When the etch step (*Ge)GeH3 + HF(g) → *GeH + GeH3F(g) (HF breaking the last Ge-Ge back bond) on H/Ge(111) at a coverage of one H on every top-layer Ge atom (1.25 nm² supercell) is calculated with r2SCAN+rVV10, the vibrational zero-point correction to ΔE‡ with respect to the pre-reaction adsorption complex is -0.08 eV, the ΔZPE (separated reactants → TS) is -0.03 eV, the ZPE correction to the reactant adsorption energy is 0.04 eV and the vibrational zero-point energy of the separated products relative to that of the separated reactants is 0.01 eV.